Calculations on a sheet of Zr2TiTe6 (C2/m) (2 layers) with r2SCAN+D3(BJ) yield a cleaving energy of 0.41 J/m^2.
With r2SCAN meta-GGA, we obtain for S_O (3-fold site) in rhombohedral Gd7O12 (R-3) (1 out of 24) a calculated widest band gap in the vicinity of the Fermi level of 3.490 eV and a calculated HOMO-LUMO gap of 3.490 eV.
With r2SCAN meta-GGA, we obtain for vanadium incorporated on the Nb sublattice (site 2 of 2) in trigonal ordered NbWS2.5Te1.5 (P3m1) (1 out of 6) a density of states within about 0.4 eV of the Fermi energy of 0.267 states/eV per atom and a highest spin moment of any atom of 1.437 Bohr magnetons.
With PET-MAD-S 1.6 (machine-learned potential), we obtain for Si_C (site 2 of 3) in rhombohedral C5Ta4Ti (R-3m) (1 out of 20) a substitutional energy of 3.42 eV.